First-principles data

[DFT (LDA)] 4H-ZnS (P63mc), -0.5% uniaxial strain along [0001]: strain energy = 0.259 meV/atom, tension-positive uniaxial stress = -0.666 GPa
[DFT-r2SCAN] AlB₂N₃ (Cmc2₁, No. 36), +3% biaxial strain in (001), no Poisson relaxation: mean nearest-neighbour distance = 1.637 angstrom, minimum first-shell distance around B = 1.585 angstrom, first-shell B bond distance (max.) = 1.690 angstrom